Formula & Symmetry & System & Theory & Remark & Result \\
\hline
tetragonal Ca5Sb2OTe & P4/mmm, tetragonal & - & LDA & - & energy of formation -1.79 eV/atom \\
monoclinic TlSbF6 & C2/m, monoclinic & (001) plane strained biaxially by +1%, remaining dimensions unchanged & PBEsol & without LO-TO splitting & top optical phonon 610 cm-1 \\
rhombohedral Bi3SbSe2Te4 & R3m, rhombohedral & uniaxial [1-100] strain of +1.5% & r2SCAN+D3(BJ) & - & energy relative to the unstrained cell 1.225 meV/atom; uniaxial stress, positive in tension 0.831 GPa \\
orthorhombic LuTaN2O & Ima2, orthorhombic & - & MACE-MPA-0 (machine-learned potential) & doubtful & energy of formation -2.01 eV/atom \\